{"compound": "H adsorbed on free-standing single-layer WSi₂N₄", "method": "r2SCAN+rVV10", "remark": "one charge is never the lowest in HSE06 (negative U); such values missed their lab check", "transition level ε(0/+1) measured from the VBM [eV]": 0.97, "transition level ε(0/+1) measured down from the CBM [eV]": 1.28, "vacuum-referenced (+1/0) charge transition level [eV]": -4.25, "transition level ε(-1/0) measured from the VBM [eV]": 0.62, "transition level ε(-1/0) measured down from the CBM [eV]": 1.63, "vacuum-referenced (0/-1) charge transition level [eV]": -4.60}
{"compound": "interstitial oxygen near the interface between amorphous SiO₂ and the underlying amorphous InGaZnO₄", "system": "depth 4.7 Å in a-InGaZnO₄ from interface 1, coordination: 1 In + 1 O + 1 Zn (q = +2), 1 Ga + 1 In + 1 Zn (q = -2)", "method": "TASK", "remark": "one site in one model; one charge is only metastable; the glass itself may hold the carrier; not converged with the cell's size; its depth differs with its charge; the same calculation in HSE06 missed its lab check", "(+2/+1) charge transition level above the VBM of amorphous InGaZnO₄ [eV]": -0.45}
{"compound": "C on Si's site near the interface of nitrided SiO2 on the polar faces of 4H-SiC", "system": "3.2 Å into the 4H-SiC from interface 1, the Si face, (0001), of 4H-SiC against nitrided SiO2, at a site bonded to 4 C", "method": "HSE", "remark": "one site in one model", "net spin polarization N↑ − N↓ in charge state 0 [μB]": 0.00, "closest-neighbor bond length of the C atom, to another C, charge state 0 [Å]": 1.647, "intrinsic atomic orbital charge, C atom, q = 0 [e]": 0.10}
{"compound": "gas-phase dissociative ionization e⁻ + TeCl(OSiMe3) → Te(OSiMe3)⁺ + Cl + 2 e⁻", "method": "r2SCAN-D4//ωB97X-D3(BJ)", "remark": "not checked against measurements", "thermodynamic energy threshold E_thr at 0 K [eV]": 10.50}
{"compound": "Ru(C6H6)(chd) adsorbed on Al-terminated RuAl(100) precovered with 16.1 H per nm²", "system": "1.61 nm² cell, chd: 1,3-cyclohexadiene", "method": "r2SCAN+rVV10//rev-vdW-DF2", "remark": "the same calculation in rev-vdW-DF2 missed its lab check on clean surfaces", "binding energy to the surface (negative if bound) [eV]": -1.98}
{"compound": "wurtzite GaN", "space_group": "P63mc", "system": "In on Ga's site next to Mg on Ga's site, charge 0, spin 1/2, about C1 symmetry, nucleus: N with 2 Ga at 1.89 Å, 1 Mg at 2.03 Å and 1 In at 2.07 Å, 3.24 Å from the atom with the most spin", "method": "HSE", "remark": "may not be the lowest state of this charge; the cell is far too small for this state; sensitive to the k-mesh", "p-projected spin magnetization within the atom's PAW sphere [electrons]": 0.030}
{"compound": "m-ZrO₂", "system": "vacancy–strontium complex (V_O–Sr_Zr), most stable geometry for each charge state", "method": "DD-r2SCAN", "remark": "not checked against measurements", "Ω_rel for q = -1 with EF at the valence-band maximum [Å³]": 8.2, "ΔV_rel (q = -1, EF = EC) [Å³]": 7.9}
{"compound": "gaseous Sb(CF3)2", "system": "name: bis(trifluoromethyl)antimony", "method": "binary-encounter-Bethe (BEB) theory on G0W0 levels//ωB97X-D3(BJ)", "remark": "not checked against measurements", "total electron ionization cross section at 10 eV [Å²]": 0.0445, "total electron ionization cross section at 12 eV [Å²]": 0.340, "total electron ionization cross section at 15 eV [Å²]": 1.06, "total electron ionization cross section at 20 eV [Å²]": 2.96, "total electron ionization cross section at 30 eV [Å²]": 7.15, "total electron ionization cross section at 50 eV [Å²]": 11.5}
{"compound": "reaction Rh(Me-amd)(CO)2* → Rh(CH3NC(CH3)NCH2)(CO)2* + H* on Rh(111) precovered with 10.2 H per nm²", "system": "1.57 nm² cell, Me-amd: N,N'-dimethylacetamidinate", "method": "r2SCAN+rVV10//rev-vdW-DF2", "remark": "the same calculation in rev-vdW-DF2 missed its lab check on clean surfaces' barriers; the slab's lower magnetic state isn't used", "ETS relative to the gas-phase reactant [eV]": -3.05, "ETS(covered) − ETS(clean), both relative to the gas phase [eV]": 0.35}
{"compound": "Mo(N(CH3)2)4 adsorbed on Mo(110) precovered with 9.1 CO per nm²", "system": "1.75 nm² cell", "method": "RPBE//rev-vdW-DF2", "remark": "the same calculation in rev-vdW-DF2 missed its lab check on clean surfaces; an adsorbed state may be short-lived; it binds differently on the clean surface", "change in adsorption energy relative to the clean surface (positive = weaker binding) [eV]": 0.39}
{"compound": "MoP", "space_group": "P-6m2", "system": "Mn migration by the vacancy mechanism, on P's site, paired with a vacancy of P", "method": "r²SCAN", "Bader charge on Mn at the saddle point [e]": 0.30, "local magnetic moment on Mn in the transition state [μB]": 3.37, "V_rel (saddle point) [Å³]": 0.3, "minimum Mn-Mo distance at the transition state [Å]": 2.54, "minimum Mn-P distance at the transition state [Å]": 3.13}
{"compound": "wurtzite AlN", "space_group": "P6₃mc", "system": "silicon–carbon complex (Si_Al–C_N), Cs-symmetric defect, net charge 0", "method": "PBEsol at r2SCAN's lattice", "bond length r(Si–C) in the defect centre [Å]": 1.784}
{"compound": "the gas-phase ion-pair formation e⁻ + MnEt(CO)4 → Mn(CO)4⁻ + C2H5⁺ + e⁻", "method": "ωB97M-V//ωB97X-D3(BJ)", "remark": "not checked against measurements; far from the other functionals", "thermodynamic energy threshold E_thr at 0 K [eV]": 8.72}
{"compound": "diamond cubic Si", "space_group": "Fd-3m", "system": "interstitial vanadium atom next to a gold substitutional, charge +1, spin 1/2, about C2v symmetry, nucleus: Si with 3 Si at 2.35 to 2.39 Å, 1 V at 2.43 Å and 1 Au at 2.46 Å, 2.43 Å from the atom with the most spin, mean of 2 alike", "method": "HSE", "remark": "the ground state is unsure; may be spin-contaminated", "Voronoi spin population of the atom [electrons]": -0.146, "integrated s spin density inside the atomic PAW sphere [electrons]": -0.011, "p-projected spin magnetization within the atom's PAW sphere [electrons]": -0.069, "d contribution to the site's PAW-sphere spin magnetisation [electrons]": 0.005}
{"compound": "aqueous cleavage of the Si-N bond of Si(OSi(OH)3)(OH)2-NHSiH3 (a cluster model of nitride with silica on it) by F⁻ with NH4⁺", "system": "1 M pre-complexed etchant, +3 explicit H2O, associative route", "method": "ωB97M-V/SMD//B3LYP-D4", "remark": "this method missed its lab check; ωB97M-V's Si-N barriers are far below those from measured etch rates", "gas-phase electronic energy component of the Gibbs free energy of activation at 25 °C [kJ/mol]": -52.0, "solvation contribution to the Gibbs free energy of activation (implicit solvent, 25 °C) [kJ/mol]": 0.9, "contribution of the zero-point energy change to the free energy of activation at 25 °C [kJ/mol]": 22.2, "thermal enthalpy component of the free energy barrier at 25 °C [kJ/mol]": -8.3, "entropy correction (-TΔS) to the Gibbs activation energy at 25 °C [kJ/mol]": 75.4}
{"compound": "water-induced rupture of the Ge–Ge bond in the model germanium cluster GeH(GeH₃)₂-GeH₃ with the aid of NH₃ in aqueous medium", "system": "reactants plus 3 explicit H2O, etchant conc. 1 M, direct non-adduct route", "method": "LC-ωPBE-D3(BJ)/SMD//B3LYP-D4", "remark": "this method missed its lab check; the change with temperature is unreliable; ωB97M-V's barriers for Ge and SiGe are far above those from measured etch rates", "base-10 logarithm of the per-bond Eyring rate in s⁻¹ at 80 °C and an etchant concentration of 1 mol L⁻¹": -10.5}